Within rev-vdW-DF2, an ordered monolayer of the phosphonic acid C11H23O3P (R-PO(OH)2 → RPO3H* + H*, R = undec-10-enyl, H* on a surface anion) on bare wurtzite ZnO(10$\bar{1}$0) (grafting density 2.98 molecules/nm², 1 per simulation cell) is found to have a number of gauche defects in the tails of 0 per cell, a mean count of surface attachment bonds of 2 per molecule and a mean molecule–substrate oxygen–zinc bond distance of 1.96 Å.

An ordered monolayer of the carboxylic acid C19H38O2 (R-COOH → RCOO* + H*, R = octadecyl, H* on a surface anion) on bare rutile GeO2(110) (2.8 molecules per nm², 1 per cell) was studied in rev-vdW-DF2 (remark: sensitive to the slab's thickness), where its number of gauche defects in the tails equals 0 per cell, its mean count of surface attachment bonds equals 2 per molecule and its mean molecule–substrate oxygen–germanium bond distance equals 2.01 Å.

An ordered monolayer of the amine C18H39N (R-NH2 → RNH2*, R = octadecyl) on clean Ru(0001) (grafting density 4.54 molecules/nm², 2 per simulation cell) was studied in rev-vdW-DF2, where its number of gauche defects in the tails equals 0 per cell, its mean count of surface attachment bonds equals 1 per molecule and its mean molecule–substrate nitrogen–ruthenium bond distance equals 2.24 Å.

An ordered monolayer of the phosphonic acid C11H26NO3P (R-PO(OH)2 → RPO3H* + ½ H2, R = 11-aminoundecyl) on clean Ni(111) (grafting density 3.85 molecules/nm², 1 per simulation cell) was studied in rev-vdW-DF2, where its number of gauche defects in the tails equals 0 per cell, its mean count of surface attachment bonds equals 2 per molecule and its mean molecule–substrate oxygen–nickel bond distance equals 1.96 Å.

An ordered monolayer of the thiol C4H10S (R-SH → RS* + ½ H2, R = butyl) on bare Cu(110) (5.58 molecules per nm², 1 per cell) was studied in rev-vdW-DF2 (remark: without the metal adatoms that real thiolates bind), where its number of gauche defects in the tails equals 0 per cell, its mean count of surface attachment bonds equals 2 per molecule and its mean molecule–substrate sulfur–copper bond distance equals 2.24 Å.

Within rev-vdW-DF2, an ordered monolayer of the carboxylic acid C9H18O2 (R-COOH → RCOO* + ½ H2, R = octyl) on bare Re(0001) (3.81 molecules per nm², 1 per cell) is found to have a number of gauche defects in the tails of 0 per cell, a mean count of surface attachment bonds of 2 per molecule and a mean molecule–substrate oxygen–rhenium bond distance of 2.14 Å.

Within rev-vdW-DF2, an ordered monolayer of the phosphonic acid C10H6F17O3P (R-PO(OH)2 → RPO3* + H2, R = 1H,1H,2H,2H-perfluorodecyl) on clean Au(111) (grafting density 3.43 molecules/nm², 1 per simulation cell) (remark: without the herringbone reconstruction) is found to have a number of gauche defects in the tails of 0 per cell, a mean count of surface attachment bonds of 3 per molecule and a mean molecule–substrate oxygen–gold bond distance of 2.17 Å.

An ordered monolayer of the alkene C13H27N (Si-H* + R-CH=CH2 → Si-CH2CH2R*, R = 11-aminoundecyl) on H/Si(111) (1 ML, on-top sites) (grafting density 3.13 molecules/nm², 2 per simulation cell) was studied in rev-vdW-DF2, where its number of gauche defects in the tails equals 0 per cell, its mean count of surface attachment bonds equals 1 per molecule and its mean molecule–substrate carbon–silicon bond distance equals 1.92 Å.

Within rev-vdW-DF2, an ordered monolayer of the silanetriol C8H20O3Si (O-H* + R-Si(OH)3 → O-Si(OH)2R* + H2O, R = octyl) on hydroxylated rutile SnO2(110), with 4.7 terminal OH and 4.7 bridging OH per nm² (4.66 molecules per nm², 2 per cell) (remark: sensitive to the slab's thickness; the silanes aren't cross-linked) is found to have a number of gauche defects in the tails of 0 per cell, a mean count of surface attachment bonds of 1 per molecule and a mean molecule–substrate silicon–oxygen bond distance of 1.69 Å.

Within rev-vdW-DF2, an ordered monolayer of the amine C4H11N (R-NH2 → RNH2*, R = butyl) on bare tetragonal SrTiO3(001), TiO2-ended (grafting density 4.95 molecules/nm², 3 per simulation cell) is found to have a number of gauche defects in the tails of 0 per cell, a mean count of surface attachment bonds of 1 per molecule and a mean molecule–substrate nitrogen–titanium bond distance of 2.29 Å.

An ordered monolayer of the carboxylic acid C12H25NO2 (R-COOH → RCOO* + H*, R = 11-aminoundecyl, H* on a surface anion) on clean monoclinic ZrO$_2$($\bar{1}$11) (grafting density 2.25 molecules/nm², 1 per simulation cell) was studied in rev-vdW-DF2, where its number of gauche defects in the tails equals 0 per cell, its mean count of surface attachment bonds equals 2 per molecule and its mean molecule–substrate oxygen–zirconium bond distance equals 2.25 Å.

Within rev-vdW-DF2, an ordered monolayer of the amine C8H19N (R-NH2 → RNH2*, R = octyl) on clean Pd(111) (grafting density 4.36 molecules/nm², 2 per simulation cell) (remark: r2SCAN+rVV10's magnetism here may be an artefact) is found to have a number of gauche defects in the tails of 0 per cell, a mean count of surface attachment bonds of 1 per molecule and a mean molecule–substrate nitrogen–palladium bond distance of 2.18 Å.

An ordered monolayer of the carboxylic acid C12H25NO2 (R-COOH → RCOO* + ½ H2, R = 11-aminoundecyl) on clean Ag(111) (grafting density 5.56 molecules/nm², 2 per simulation cell) was studied in rev-vdW-DF2, where its number of gauche defects in the tails equals 0 per cell, its mean count of surface attachment bonds equals 2.5 per molecule and its mean molecule–substrate oxygen–silver bond distance equals 2.33 Å.

An ordered monolayer of the carboxylic acid C7H5F9O2 (R-COOH → RCOO* + ½ H2, R = 1H,1H,2H,2H-perfluorohexyl) on clean RuAl(110) surface (grafting density 2.66 molecules/nm², 1 per simulation cell) was studied in rev-vdW-DF2 (remark: r2SCAN+rVV10's magnetism here may be an artefact), where its number of gauche defects in the tails equals 0 per cell, its mean count of surface attachment bonds equals 2 per molecule, its distance from the adsorbed molecule's O to the surface Al it is bonded to equals 1.90 Å and its distance from the adsorbed molecule's O to the surface Ru it is bonded to equals 2.13 Å.

Within rev-vdW-DF2, an ordered monolayer of the phosphonic acid C12H27O3P (R-PO(OH)2 → RPO3H* + H*, R = dodecyl, H* on a surface anion) on bare hexagonal La2O3(0001) (3.74 molecules per nm², 2 per cell) (remark: protons moved, so the layer isn't quite the equation's product; includes a rearrangement of the surface) is found to have a number of gauche defects in the tails of 0 per cell, a mean count of surface attachment bonds of 6 per molecule and a mean molecule–substrate oxygen–lanthanum bond distance of 2.63 Å.

An ordered monolayer of the silanetriol C12H28O3Si (O-H* + R-Si(OH)3 → O-Si(OH)2R* + H2O, R = dodecyl) on hydroxylated α-Al2O3(1-102), with 4.1 terminal OH and 4.1 bridging OH per nm² (4.11 molecules per nm², 1 per cell) was studied in rev-vdW-DF2 (remark: the silanes aren't cross-linked; protons moved, so the layer isn't quite the equation's product), where its number of gauche defects in the tails equals 0 per cell, its mean count of surface attachment bonds equals 2 per molecule, its distance from the adsorbed molecule's Si to the surface O it is bonded to equals 1.63 Å and its distance from the adsorbed molecule's O to the surface Al it is bonded to equals 1.79 Å.

An ordered monolayer of the thiol C12H26S (R-SH → RS* + ½ H2, R = dodecyl) on bare θ-TaN(0001), ending in Ta (4.48 molecules per nm², 1 per cell) was studied in rev-vdW-DF2, where its number of gauche defects in the tails equals 0 per cell, its mean count of surface attachment bonds equals 3 per molecule and its mean molecule–substrate sulfur–tantalum bond distance equals 2.55 Å.

An ordered monolayer of the phosphonic acid C8H19O3P (R-PO(OH)2 → RPO3* + H2, R = octyl) on clean Ir(111) (grafting density 3.93 molecules/nm², 1 per simulation cell) was studied in rev-vdW-DF2, where its number of gauche defects in the tails equals 0 per cell, its mean count of surface attachment bonds equals 3 per molecule and its mean molecule–substrate oxygen–iridium bond distance equals 2.07 Å.

An ordered monolayer of the amine C4H11N (R-NH2 → RNH2*, R = butyl) on clean Ti(0001) (grafting density 5.39 molecules/nm², 2 per simulation cell) was studied in rev-vdW-DF2 (remark: r2SCAN+rVV10's magnetism here may be an artefact; without spin, though the layer may be magnetic), where its number of gauche defects in the tails equals 0 per cell, its mean count of surface attachment bonds equals 1 per molecule and its mean molecule–substrate nitrogen–titanium bond distance equals 2.25 Å.

An ordered monolayer of the carboxylic acid C12H25NO2 (R-COOH → RCOO* + H*, R = 11-aminoundecyl, H* on a surface anion) on clean monoclinic HfO$_2$(001) (grafting density 2.53 molecules/nm², 2 per simulation cell) was studied in rev-vdW-DF2 (remark: includes a rearrangement of the surface), where its number of gauche defects in the tails equals 0 per cell, its mean count of surface attachment bonds equals 2 per molecule and its mean molecule–substrate oxygen–hafnium bond distance equals 2.18 Å.